Computed values

Calculations on a B dopant on a Se site in cristobalite-like germanium diselenide (I-42d) with G0W0 from r2SCAN + r2SCAN+rVV10 relaxation energies (remark: not converged with the cell's size; not checked against measurements) yield a transition level above valence band (-1/-3) of 2.16 eV.
With HSE06, we obtain for a Re dopant on a Ga site in indium gallium zinc oxide (ZnInGaO4) (R3m) (remark: spin-orbit coupling matters here, and is left out; less sure for a partly filled d or f shell; the host's gap may be too narrow) a transition level above valence band (+4/+3) of 0.55 eV, a transition level below conduction band (+4/+3) of 2.49 eV, a transition level above valence band (+3/+2) of 1.07 eV, a transition level below conduction band (+3/+2) of 1.97 eV, a transition level above valence band (+2/+1) of 2.36 eV and a transition level below conduction band (+2/+1) of 0.68 eV.
With HSE06, we obtain for a Hf dopant on a Mo site in 2H-molybdenum diselenide (remark: spin-orbit coupling matters here, and is left out; less sure for a partly filled d or f shell) a transition level above valence band (-1/-2) of 0.73 eV and a transition level below conduction band (-1/-2) of 0.68 eV.
With HSE06, we obtain for Au on Si's site in Si2ON2 (Cmc21) (remark: spin-orbit coupling matters here, and is left out; less sure for a partly filled d or f shell; an unsure finite-size correction; the host's gap may be too narrow) a transition level above valence band (-3/-5) of 6.07 eV and a transition level below conduction band (-3/-5) of 0.53 eV.
Calculations on a H–N defect pair (H_i–N_O) in A-lanthanum oxide (most stable geometry for each charge state) with r2SCAN (remark: the pair may not be bound; not checked against measurements) yield a transition level above valence band (0/-2) of 3.34 eV, a pressure coefficient of the transition level's height above the valence band (0/-2) of 4 meV/GPa and a pressure coefficient of the transition level's depth below the conduction band (0/-2) of -3 meV/GPa.
With HSE06, we obtain for a Ta dopant on a Ti site in rutile (titanium dioxide) (remark: spin-orbit coupling matters here, and is left out; less sure for a partly filled d or f shell; the host's gap is unsure; this method missed its lab check) a transition level above valence band (+1/0) of 3.18 eV and a transition level below conduction band (+1/0) of 0.23 eV.
Calculations on an In dopant on a C site in zinc-blende silicon carbide with DD-RSH-CAM (remark: a charge may not be stable; an unsure finite-size correction; this method missed its lab check) yield a transition level above valence band (+5/+4) of 0.06 eV and a transition level below conduction band (+5/+4) of 2.38 eV.
Calculations on a vanadium dopant on a Zr site in t-zirconia with DD-RSH-CAM (remark: less sure for a partly filled d or f shell; this method missed its lab check) yield a transition level above valence band (-1/-2) of 5.29 eV and a transition level below conduction band (-1/-2) of 1.37 eV.
With DD-RSH-CAM, we obtain for Si in an interstitial position in w-aluminum nitride (remark: a lower state may be missing; this method missed its lab check) a transition level above valence band (+2/0) of 4.34 eV, a transition level below conduction band (+2/0) of 2.05 eV, a transition level above valence band (0/-1) of 4.56 eV, a transition level below conduction band (0/-1) of 1.84 eV, a transition level above valence band (-1/-2) of 5.29 eV and a transition level below conduction band (-1/-2) of 1.10 eV.
Calculations on a Se dopant on an O site in α-alumina (R-3c) with DD-RSH-CAM (remark: the host's gap may be too wide) yield a transition level above valence band (+5/+4) of 2.31 eV and a transition level below conduction band (+5/+4) of 7.67 eV.
With DD-r2SCAN, we obtain for an Ag dopant on a Si site in zinc-blende Si0.5Ge0.5 (F-43m) (ordered alloy, ground-state structure in each charge state) (remark: the spin is unsure; not checked against measurements) a transition level above valence band (0/-1) of 0.50 eV, a pressure coefficient of the transition level's height above the valence band (0/-1) of -1 meV/GPa and a pressure coefficient of the transition level's depth below the conduction band (0/-1) of -16 meV/GPa.
Calculations on Ta on W's site in WO3 (P21/c) with HSE06 (remark: spin-orbit coupling matters here, and is left out; less sure for a partly filled d or f shell; a charge may not be stable; the carriers may be the host's own; the host's gap is unsure) yield a transition level above valence band (+3/+2) of 0.27 eV and a transition level below conduction band (+3/+2) of 2.84 eV.